compound  space group  method  remark  ΔE_mix vs. P42/mnm BeSe and P42/mnm BeTe [meV atom⁻¹]
ordered BeTe₀.₅Se₀.₅  Cmmm  HSE06  doubtful: it includes the strain energy of another functional's geometry  22.68